DFT results

We ran r2SCAN meta-GGA on Zr2NiPt in P21/m, no. 11 and found that its σ_abs/V for a small spherical nanoparticle in water at λ = 400–700 nm is 14 μm²/μm³ and its σ_abs/V for a small spherical nanoparticle in water at λ = 700–1350 nm is 5.2 μm²/μm³.
We ran r2SCAN meta-GGA on CuZnGa4 in I4/mcm, no. 140 and found that its σ_abs/V for a small spherical nanoparticle in water at λ = 400–700 nm is 5.1 μm²/μm³ and its σ_abs/V for a small spherical nanoparticle in water at λ = 700–1350 nm is 1.8 μm²/μm³.